Calculated properties

formula; symmetry; system; method; result
ordered W₀.₅Mo₀.₅Si₂; -; (100) film, about 8 Å thick ({001} on the underlying tetragonal axes), with Al for the outermost Si; PBEsol; "nearest-neighbor distance averaged over all atoms 2.588 Å; thickness excluding van der Waals radii 6.579 Å; nearest-neighbour separation between a substitutional atom and the host film 2.617 Å"
alpha-SnO; P4/nmm; sheet, 5 layers; PBE+D3(BJ); "nearest-neighbor distance averaged over all atoms 2.244 Å; thickness excluding van der Waals radii 21.47 Å; average layer spacing d_avg 4.779 Å"
GeZrO₄; P2₁/m; (010) facet, 5.6 Å film; PBE; "nearest-neighbor distance averaged over all atoms 1.841 Å; geometric slab thickness excluding atomic radii 4.602 Å; smallest interatomic separation 1.784 Å"
zinc-blende InP; F4̄3m; (110) facet, 22.9 Å film; PBEsol; "nearest-neighbor distance averaged over all atoms 2.532 Å; geometric slab thickness excluding atomic radii 21.25 Å; smallest interatomic separation 2.507 Å"
ordered Cd₀.₅Zn₀.₅S; P6₃mc; (101̄0) facet, 6.9 Å film; PBE; "nearest-neighbor distance averaged over all atoms 2.339 Å; geometric slab thickness excluding atomic radii 6.129 Å; smallest interatomic separation 2.281 Å"
Ga₅NP₃As; Imm2; (100) facet, 3.8 Å film; r²SCAN; "nearest-neighbor distance averaged over all atoms 2.176 Å; geometric slab thickness excluding atomic radii 6.126 Å; smallest interatomic separation 1.843 Å"
HfNbCN; R3m; (112̄0) facet, 4.8 Å film; PBE; "nearest-neighbor distance averaged over all atoms 2.159 Å; geometric slab thickness excluding atomic radii 3.251 Å; smallest interatomic separation 2.124 Å"
CaGa₂Sb₂; R3̄m; (112̄0) facet, 8.7 Å film; PBE; "nearest-neighbor distance averaged over all atoms 2.708 Å; geometric slab thickness excluding atomic radii 7.067 Å; smallest interatomic separation 2.482 Å"
C40 TaSi2; P6422; (0001) surface, 8.7 Å film; PBEsol; "nearest-neighbor distance averaged over all atoms 2.574 Å; geometric slab thickness excluding atomic radii 6.708 Å; smallest interatomic separation 2.526 Å"
ZrO2; -; (100) film, about 8 Å thick, with S for the outermost O; PBEsol; "nearest-neighbor distance averaged over all atoms 2.123 Å; thickness excluding van der Waals radii 8.365 Å; nearest-neighbour separation between a substitutional atom and the host film 2.418 Å"
RuCoNi; P3m1; (112̄0) facet, 3.9 Å film; PBE; "nearest-neighbor distance averaged over all atoms 2.385 Å; geometric slab thickness excluding atomic radii 2.433 Å; smallest interatomic separation 2.272 Å"
ordered Cd₀.₅Zn₀.₅Te; P3m1; (112̄0) facet, 6.7 Å film; PBE; "nearest-neighbor distance averaged over all atoms 2.680 Å; geometric slab thickness excluding atomic radii 5.028 Å; smallest interatomic separation 2.607 Å"